HSE06 on r2SCAN+rVV10 geometries gives the AbA–BcB stacking of bilayer MoSSe with its S-Mo-Se sheets in S-to-S contact (8 GPa out-of-plane compression, bottom-to-top site notation, anions capitalized) (remark: not checked against measurements) an energy separation of the two uppermost valence bands at the K point of 162 meV and a change in average atomic-site electrostatic potential from the bottom layer to the top layer of -146.9 mV.